Computed values

Crystal  System  Theory  Remark  log10 of the desorption rate constant in s⁻¹ at 200 °C  log10 of the desorption rate constant in s⁻¹ at 300 °C  log10 of the desorption rate constant in s⁻¹ at 400 °C
Al(CH3)3 adsorbed on the W (110) facet  -  detailed balance with unit sticking on rev-vdW-DF2  this method missed its lab check on binding energies; some starts fell apart, so it may be short-lived  -0.7  2.8  5.2
SiBr2I2 adsorbed on Si-terminated C54-TiSi2(111)  -  detailed balance with unit sticking on r2SCAN+rVV10//rev-vdW-DF2  the same calculation in rev-vdW-DF2 missed its lab check on binding energies  11.3  12.3  13.0
AlHI2 adsorbed on the Mo (110) facet  -  detailed balance with unit sticking on r2SCAN+rVV10//rev-vdW-DF2  the same calculation in rev-vdW-DF2 missed its lab check on binding energies; a bond is so stretched that an adsorbate may be little more than its pieces; some starts fell apart, so it may be short-lived  -30.9  -22.6  -16.7
cyclo-CH2CH2CH2CH2CH2 adsorption structure on Ir(111)  -  detailed balance with unit sticking on rev-vdW-DF2  this method missed its lab check on binding energies  9.5  10.6  11.4
Al(CH3)ClI adsorbed on Al-terminated γ-TiAl(110)  -  detailed balance with unit sticking on rev-vdW-DF2  this method missed its lab check on binding energies; some starts fell apart, so it may be short-lived  -1.0  2.2  4.4
HF/MoSi2(110) (tetragonal phase, Mo/Si-terminated)  -  detailed balance with unit sticking on r2SCAN+rVV10//rev-vdW-DF2  the same calculation in rev-vdW-DF2 missed its lab check on binding energies  10.0  10.7  11.2
POF3 adsorbed on the Ru (0001) facet  -  detailed balance with unit sticking on r2SCAN+rVV10//rev-vdW-DF2  the same calculation in rev-vdW-DF2 missed its lab check on binding energies; some starts fell apart, so it may be short-lived  5.5  7.4  8.6
SiH2F2 on the Si-terminated (110) surface of Mo3Si  -  detailed balance with unit sticking on rev-vdW-DF2  this method missed its lab check on binding energies  2.1  4.7  6.5
AlH2(Me-amd) adsorbed on Al-terminated θ-CuAl2(001)  Me-amd: N,N'-dimethylacetamidinate  detailed balance with unit sticking on r2SCAN+rVV10//rev-vdW-DF2  the same calculation in rev-vdW-DF2 missed its lab check on binding energies  -5.7  -1.0  2.3
PF3 adsorbed on the Rh (211) facet  -  detailed balance with unit sticking on r2SCAN+rVV10//rev-vdW-DF2  the same calculation in rev-vdW-DF2 missed its lab check on binding energies; the slab's lower magnetic state isn't used  -6.8  -2.8  0.0
N2 adsorbate on an ε-TaN(10-11) slab with N termination  -  detailed balance with unit sticking on r2SCAN+rVV10//rev-vdW-DF2  the same calculation in rev-vdW-DF2 missed its lab check on binding energies  -4.6  -0.9  1.7
CH3CCH on the Si-terminated (111) surface of CoSi2  -  detailed balance with unit sticking on RPBE//rev-vdW-DF2  the same calculation in rev-vdW-DF2 missed its lab check on binding energies  2.7  5.3  7.1